Calculated properties

NbTi3Si4 in Pmmm, #47, neutral Nb on the Ti site (Nb_Ti) (next to 8 Si and 4 Ti), 32-atom cell, from the pure elements by DFT-PBEsol → defect formation energy 0.37 eV
ordered Sn0.5Ge0.5Se0.5Te0.5 in Pm, #6, ultrathin sheet, 2 layers by DFT-PBE (remark: doubtful) → ionization energy 4.77 eV
ordered In0.8Al0.2P0.6As0.4 in R3m, #160 by HSE03 → calculated lowest direct band-gap energy E_dir 1.049 eV
ordered Ga0.25Al0.75P0.25As0.75 in Pm, #6, neutral As-site vacancy (V_As) (next to 3 Al and 1 Ga), 32-atom cell by DFT (LDA) (remark: doubtful) → total spin magnetic moment of the cell 0.125 μ_B, highest spin moment of any atom 0.029 μ_B
gamma-indium monoselenide, ultrathin sheet, 2 layers by PBE+D3(BJ) → cleavage energy 0.31 J/m2
(010)-oriented Ag2CuSn surface in P21/m, #11, 9.1 Å film by DFT-PBEsol → E_vac − E_F 4.60 eV
ZrSeS2 in Pm, #6 by rev-vdW-DF2 → formation energy from the elements -1.30 eV atom⁻¹
Hf5CN4 in R-3m, #166, neutral N-site vacancy (V_N) (site 2 of 2), 30-atom cell, from the pure elements by DFT-PBE → defect formation energy 3.11 eV
B3 zinc(II) oxide by DFT-PBE → lattice parameter along the a axis 4.617 Å [measured: a = 4.47 Å (zinc-blende)]
Sn2GeSeTe2 in P3m1, #156, neutral Sn-site vacancy (V_Sn) (next to 6 Te), 24-atom cell, from the pure elements by PET-MAD-S 1.6 (machine-learned potential) → defect formation energy 0.55 eV
Si3C in R3m, (11-20) surface, 13.2 Å film by Tersoff (force field) → γ_surf 0.81 J/m2
Ba2ZrNbO6 in P4/mmm, neutral Ba vacancy, 30-atom cell by PW91 → average DOS within approximately ±0.4 eV of the Fermi level 0.089 states/eV per atom